niobium monophosphide (NbP) [No. 109], temperature: 1600 by PET-MAD corrected by r2SCAN => maximum minus minimum axial CTE (300–1600 K, MD with a DFT-corrected MLIP) 0.7 ppm/K